DFT results

crystal; space group; system; theory; result
NbIrP; P-62m; -; r2SCAN meta-GGA; resistivity ρ at 300 K 205.7 μΩ cm
Cu2ZnGeTe4; I-42m; -4.5% uniaxial strain along [110]; HSE06 hybrid DFT; atomic volume 26.8 A^3/atom
Zn5CdMgO7; R3m; -; DFT (PBEsol); heat of formation -1.55 eV atom⁻¹
pyrite-type GeN2; Pa-3; +0.5% biaxial strain in the (001) plane; DFT (PBEsol); total (electronic + ionic) dielectric constant 16.1